Calculated properties

gamma-silicon nitride in Fd-3m, no. 227, +1% biaxial strain in the (111) plane by sX-LDA → calculated smallest valence-to-conduction band gap at the same k-point 4.331 eV, energy difference ΔE with respect to the unstrained lattice 4.383 meV per atom, direction-averaged in-plane stress σ_ip (positive for tension) 9.157 GPa [expt.: unstrained Si3N4 (γ, spinel, Fd-3m): band gap = 5.05 eV (direct)]
CrCu5 in P4/mmm by DFT (r2SCAN) (remark: not the ground state; doubtful) → lowest zone-center optical phonon frequency (negative if imaginary) 90.47 cm-1